First-principles data

N on O's site in a stack of monoclinic HfO2(010) between W(110) electrodes with 5.6 more O per nm², 9.0 Å from the electrode's outer plane at interface 1, in the monoclinic HfO2, at a site bonded to 3 Hf, 9.4×10¹³ per cm²
functional: hybrid DFT (HSE06)
remark: one site in one model; the defect moves or rebonds away from this site; includes a wider rearrangement of the stack; not checked against measurements
defect formation energy at the electrode Fermi level, referenced to N2 and O2 molecules: 3.75 eV

Si4O5N2 in the amorphous state, reaction Si-O + H2O → Si-OH + H-O of one molecule with one Si-O bond, representative site, bond length 1.62 Å, first shell of attacked Si: 3 O + 1 N, first shell of leaving O: 2 Si at 124° to the bond, transition-state value
functional: r2SCAN+rVV10
remark: a learned potential made the glass; the attacked bond doesn't fully break; a higher saddle may lie on the way
Si–O distance for the scissile bond (attacked to departing atom): 1.80 Å
internuclear distance r between the attacked silicon and the oxygen of the attacking molecule: 1.76 Å
O(molecule)–H(transferred) distance: 1.56 Å
distance between the leaving-group oxygen and the transferring hydrogen: 1.02 Å

Ca (Im-3m), crystal structure from r2SCAN
functional: LAK
remark: the lattice has imaginary phonons at 295 K in one or more functionals
specific Sharvin conductance, (001) plane: 0.714 ×10¹⁵ S/m²
specific Sharvin conductance, (110) plane: 0.698 ×10¹⁵ S/m²
specific Sharvin conductance, (111) plane: 0.675 ×10¹⁵ S/m²

M-phase (P21/c) HfO2 (110) film with 8 layers of metal ions and vacuum on both sides, 3 HCl(ads) per side per cell, cell area 38 Å²
functional: r2SCAN+rVV10
remark: not checked against measurements; some molecules are loosely bound and turn easily; sensitive to the arrangement of H; the k-mesh can miss a band edge
bulk-referenced EA on the higher-vacuum-level side of the slab: 4.25 eV
bulk-based EA of the surface with the lower E_vac: 4.22 eV

pseudomorphic Mo on Al(110), 3 monolayers
functional: r2SCAN+rVV10
work function: 4.13 eV
min. distance, first deposited layer to substrate aluminum atoms: 2.73 Å
magnitude of the Hirshfeld spin population N↑ − N↓ per atom in the top layer: 0.00 μB
d-band center of the top layer relative to the Fermi level: -0.07 eV

amorphous Al2O3 with 7.2 OH per nm², reaction [C5H7O2]* + AlMe2(OiPr) → Me* + [C5H7O2]AlMe(OiPr)* (AlMe2(OiPr) = isopropoxodimethylaluminium) at a full inhibitor layer of acetylacetone (enol) (bound by Hacac + OH* → C5H7O2* + H2O; 3.6 per nm²), less one molecule per cell,, 1.11 nm² cell
functional: ωB97M-V//r2SCAN+rVV10
remark: not checked against measurements; one patch of a glass that a learned potential made; the slab has a lower form
ΔE, separated reactants → adsorbed products: -0.97 eV

the reaction BHF2* → BHF* + F* on W(110)
functional: RPBE//rev-vdW-DF2
forward barrier E_a,fwd, referenced to the adsorbed reactant: 0.22 eV
transition-state energy referenced to the vapour-phase reactant: -0.37 eV

reaction TiF* + H* → Ti* + HF* on Si-terminated C54-TiSi2(111)
functional: r2SCAN+rVV10//rev-vdW-DF2
remark: the same calculation in rev-vdW-DF2 missed its lab check; the saddle is only one stage's, and another may be higher; DFT didn't follow the whole path; the saddle is mainly another motion than the bond's breaking
E_TS − E_IS, with the reactants adsorbed separately as the initial state: 2.22 eV

rutile SnO2 (P4_2/mnm), substitutional rhenium impurity at the tin site, charge +3, atom: Sn with 6 O at 2.02 to 2.23 Å, 3.2 Å from the defect
functional: r2SCAN ΔSCF
remark: such values missed their lab check, which had only other elements; less sure, as charge may have moved towards the hole
Sn 3d core-level shift relative to the perfect crystal: 1.39 eV
final-state contribution to the Sn 3d core-level shift relative to the perfect crystal: -0.13 eV

the reaction CH3N* → CH3* + N* on Mo/N-terminated β-Mo2N(001)
functional: optB88-vdW//rev-vdW-DF2
remark: not checked against measurements
surface reaction energy ΔE, each adsorbate in its own cell: -0.30 eV

polar orthorhombic (Pca21) HfO2 with Mg on 3.12% of the cation sites and compensating vacancies on 1.56% of the O sites, (001) film at -1% biaxial strain, one quasi-random Hf31MgO63 cell, uniform polarization reversal through the tetragonal structure
functional: DFT-LDA
remark: the same calculation in r2SCAN+rVV10 missed its lab check; real films switch at far lower fields
theoretical intrinsic coercivity from the steepest slope of the polarization-reversal path, forward: 15.8 MV/cm
intrinsic coercive field from the maximum slope of the switching path, backward: 13.9 MV/cm

Ga2O3 in the amorphous state, O atom (bonded to 3 Ga at 1.83 to 2.05 Å), pristine structure from quench run 3
functional: r2SCAN with semicore states
remark: such values missed their lab check; a learned potential made the glass; the sign means little, as η is near 1
¹⁷O quadrupole coupling constant (C_Q): -2.55 MHz

NiSi2 (Fm-3m), free-standing 0.62 nm thick (111) film, 6 atomic layers, both faces Si-terminated and cut 0.78 Å above the next Ni layer, with 8 Cl atoms/nm² adsorbed in an ordered layer on the top face, 300 K, current along [10-1]
functional: PBEsol on rescaled r2SCAN geometries
remark: not checked against measurements
ballistic conductance divided by width (G_b/W): 5.55 G₀/nm
ballistic Landauer conductance per cross-sectional area G/A: 0.691 ×10¹⁵ S/m²
area-normalized ballistic conductance relative to bulk: 1.18
ratio of electrical conductivity to that of the bulk for a common constant relaxation time: 1.08

LuZn3 (Pnma), r2SCAN cell and atomic positions, with c > a > b
functional: r2SCAN+SOC + Boltzmann transport with a constant mean free path
remark: the same calculation in r2SCAN missed its lab check
single-band carrier concentration at 295 K from the absolute value of the mean R_H: 2.18 ×10²² cm⁻³
Hall mobility per nm of mean free path at 295 K: 1.73 cm2/V·s

Bi single atom on free-standing 1H-phase MoS2 monolayer with one Re dopant occupying one Mo site
functional: RPBE on r2SCAN+rVV10 geometries
remark: not checked against measurements; assumes that the spin changes freely
cross-layer diffusion barrier starting at the landing site: 6.89 eV

clean Ru(0001) surface versus an a-Ta2O5 surface with 4.7 OH groups per nm², initial uptake of tricarbonyl(2,3-dimethylbutadiene)ruthenium with no inhibitor, gas-phase precursor at a pressure of 10 Pa
functional: transition-state theory on rev-vdW-DF2//r2SCAN+rVV10 (no better than guessing on published processes)
remark: this method missed its lab check on sticking probabilities; first steps on ideal surfaces, not a film's selectivity; one patch of a glass that a learned potential made; the limits are for a further step that takes 1 s or no time; the slab has a lower form; this approach missed its lab check on selectivity; uptake on Ru(0001) may be too high; uptake on Ta2O5 may be too low
lower bound on log10 of the ratio of uptake rates, Ru(0001) to Ta2O5, at 150 °C: 5.6
lower bound on log10 of the ratio of uptake rates, Ru(0001) to Ta2O5, at 250 °C: 5.8
lower bound on log10 of the ratio of uptake rates, Ru(0001) to Ta2O5, at 350 °C: 5.9
upper bound of log_10(r_Ru(0001)/r_Ta2O5), r = uptake rate, at 150 °C: 8.9
upper bound of log_10(r_Ru(0001)/r_Ta2O5), r = uptake rate, at 250 °C: 10.9
upper bound of log_10(r_Ru(0001)/r_Ta2O5), r = uptake rate, at 350 °C: 12.0

interstitial F at the Σ3 (112)[1-10] symmetric tilt grain boundary in CsCl-type IrAl, one solute atom per 0.88 nm²
functional: DFT (PBEsol)
remark: not checked against measurements
minimum segregation energy over all sites, referenced to an interstitial site in bulk IrAl (negative = attractive): -2.24 eV

reaction [TaCl(OH)4(H2O)] + Cl⁻ + H⁺ ⇌ [TaCl2(OH)3(H2O)] + H2O in aqueous solution
functional: r2SCAN-D4/SMD//B3LYP-D4 with 12 explicit outer waters
remark: not checked against measurements, and ωB97M-V/SMD's mean absolute error on binding constants is 1.8 log units
log10(K_eq) at T = 25 °C: -5.8

thermally driven ALD of molybdenum on Mo(110) with [Mo(η5-C5H5)(CO)2(NO)] in the first half-cycle and (CH3)2NNH2 in the second, doses: 10 Pa for 2 s then 100 Pa for 10 s, with 5 s purges
functional: a mean-field microkinetic model on RPBE//rev-vdW-DF2 (worse than guessing on published processes)
remark: this model missed its lab check; the model has no sink for the precursor's carbon, so any that stays limits growth; no growth of Mo, with solid C favoured; that may be false, as this functional puts deposition too far uphill; not yet steady
net per-cycle Mo growth at 400 °C: 0.00 atoms/nm²

Ta(NH3)I* → Ta(NH2)I* + H* on the N-terminated ε-TaN(10-11) surface
functional: harmonic transition-state theory on rev-vdW-DF2
remark: this method missed its lab check on barriers; the barrier may be too low, as DFT didn't follow the whole path
log10 of the rate constant of the forward reaction in s⁻¹ at 200 °C: 7.9
log10 of the rate constant of the forward reaction in s⁻¹ at 300 °C: 8.7
log10 of the rate constant of the forward reaction in s⁻¹ at 400 °C: 9.2
base-10 logarithm of the per-site reverse rate constant in s⁻¹ at 300 °C and unit coverages: -3.5

a-InGaZnO (In:Ga:Zn = 4:1:1), O atom (neighbours Zn at 1.98 Å (which has 5 O), In at 2.13 Å (4 O), In at 2.16 Å (6 O), In at 2.22 Å (6 O); 2.96 Å from the defect) at an O vacancy (charge 0; the missing O was bonded to 2 In, 1 Ga and 1 Zn; nearest metals Ga at 1.3 Å, In at 2.0 Å, In at 2.4 Å, Zn at 2.5 Å and In at 3.5 Å), 1 eV broadening, energies calibrated against the measured ZnO peak
functional: r2SCAN with a full core hole
remark: not checked against measurements; a learned potential made the glass
cross section at the 1st of 6 maxima in the O K-edge NEXAFS spectrum: 0.71 Mb
X-ray absorption cross-section σ at the 2nd of 6 O K-edge peaks: 0.86 Mb
maximum cross-section of the 3rd of 6 peaks in the O K-edge absorption spectrum: 0.77 Mb
O K-edge NEXAFS peak height (absolute cross section, 4th of 6 peaks): 0.67 Mb
O K-edge NEXAFS peak height (absolute cross section, 5th of 6 peaks): 0.56 Mb
O K-edge NEXAFS peak height (absolute cross section, 6th of 6 peaks): 0.49 Mb

W_Si defect in the topmost plane of the Si-terminated (011) surface of IrSi, lattice constants ordered b < a < c
functional: rev-vdW-DF2
remark: this method missed its lab check on pure metals
substitutional formation energy E_form (W supplied by solid tungsten, Si removed to solid silicon): 2.97 eV

the gas-phase dissociative ionization e⁻ + Zr(NHMe)(OMe)3 → Zr(OMe)3⁺ + NHMe + 2 e⁻
functional: ωB97M-V//ωB97X-D3(BJ)
remark: not checked against measurements
0 K thermochemical limit for the reaction: 9.73 eV

surface reaction CHCHC(ads) → CHC(ads) + CH(ads) on Co/Si-terminated CoSi(100) with preadsorbed Si at a coverage of 16.2 nm⁻², lateral cell area: 1.17 nm²
functional: RPBE//rev-vdW-DF2
remark: the surface itself rearranges; the layer rearranges into a lower form than its reference; the layer is metastable; only an estimate, as no saddle converged
forward barrier E_a,fwd, referenced to the adsorbed reactant: 1.63 eV
reverse activation barrier from the separately adsorbed products: 2.20 eV
transition-state destabilization relative to the clean surface, both energies referenced to the gas (positive = less stable): -1.11 eV

substrate-free film of 6 cation layers cut parallel to (10-10) from a wurtzite-type GaN crystal (P63mc), 2×1 lateral supercell (A = 33 Å²), top and bottom surfaces each carrying 1 NH3
functional: LDA on r2SCAN+rVV10 geometries
remark: not checked against measurements; sensitive to the arrangement of H
magnitude of the vacuum-level step across the film: 0.00 eV

bare TiN(100), MoO2Cl2 adsorbed on a full inhibitor layer of ethanethiol (bound by EtSH → C2H5S* + ½ H2; 5.0 per nm²), 1.78 nm² cell, gas at 10 Pa
functional: transition-state theory on rev-vdW-DF2//r2SCAN+rVV10
remark: not checked against measurements; with estimated vibrations
log10 θ_mol,eq (fractional, non-reactive) at 400 °C: -11.6

ScF3(100) at its fivefold site, ligand transfer F* + Hacac → acac* + HF, which hands acac to a top Sc atom (originally bonded to 5 F), A = 1.62 nm² per surface cell
functional: r2SCAN+rVV10
atomic charge of the reacting F atom at the transition state from Bader analysis: -0.75 e
atomic charge of the reacting H atom at the transition state from Bader analysis: 0.69 e

amorphous InGaZnO4 (cooled at 3 K/ps), Zn atom (bonded to 4 O; 1.72 Å from the defect) at an O vacancy (charge 0; the missing O was bonded to 1 In, 1 Ga and 2 Zn; nearest metals Zn at 1.4 Å, Zn at 1.7 Å, In at 2.3 Å, Ga at 2.7 Å and Ga at 3.1 Å)
functional: DFT (r2SCAN)
remark: such values missed their lab check; a learned potential made the glass; includes a lasting rearrangement of the glass
⁶⁷Zn quadrupole coupling constant (C_Q): 15.3 MHz
quadrupolar asymmetry parameter η_Q: 0.49

hydroxylated α-cristobalite SiO2(101) (4.9 single silanols/nm²), reaction BuSH → SBu* + H* (by S-H scission, opening one of the surface's Si-O bonds; BuSH = butanethiol), at a gas pressure of 10 Pa, in a 1.63 nm² simulation cell
functional: transition-state theory on rev-vdW-DF2//r2SCAN+rVV10
remark: this method missed its lab check on sticking probabilities; the product can fall back, so it assumes a further step that takes 1 s; with estimated vibrations
log10 of the site-normalized net reaction rate in s⁻¹ at 150 °C, with competing channels neglected: -27.1
log10 of the site-normalized net reaction rate in s⁻¹ at 250 °C, with competing channels neglected: -24.8
log10 of the site-normalized net reaction rate in s⁻¹ at 350 °C, with competing channels neglected: -23.2
log10 of the site-normalized net reaction rate in s⁻¹ at 450 °C, with competing channels neglected: -22.0

gaseous SnOBr2⁻, doublet, anion of: dibromooxotin
functional: ωB97X-D3(BJ)
harmonic wavenumber of normal mode 1 of 6 in order of increasing frequency: 68 cm-1
harmonic wavenumber of normal mode 2 of 6 in order of increasing frequency: 111 cm-1
harmonic wavenumber of normal mode 3 of 6 in order of increasing frequency: 126 cm-1
harmonic wavenumber of normal mode 4 of 6 in order of increasing frequency: 210 cm-1
harmonic wavenumber of normal mode 5 of 6 in order of increasing frequency: 210 cm-1
harmonic wavenumber of normal mode 6 of 6 in order of increasing frequency: 631 cm-1

clean (100) surface of silicon with p(2×2) ordering of buckled dimers, O atom (bonded to C; 4.1 Å above the adsorbate-free surface's top heavy atom) of intact adsorbed W(CO)6, surface concentration Γ = 0.85 nm⁻²
functional: r2SCAN+rVV10
remark: at best metastable, as a reacted form is lower
r(O-C): 1.14 Å

adsorbed HF on a fluorinated monoclinic ZrO2 (-111) surface carrying 18.0 F atoms per nm², associative (non-dissociative) adsorption at 0.75 nm⁻²
functional: r2SCAN+rVV10
remark: the surface is metastable, as it has a lower form
min. d(F–Zr), adsorbate F to surface Zr: 2.28 Å
r_min(H···F), hydrogen bond F–H···F with adsorbate as H donor: 1.36 Å
largest adsorption-induced change in F-H bond length: 0.074 Å